Zr diffusion along the Σ13 (320)[001] symmetric tilt grain boundary in fcc Cu by RPBE (remark: the same calculation in r2SCAN missed its lab check) → E_segr vs the solute in its ground-state site in bulk Cu (<0 = bound) -1.04 eV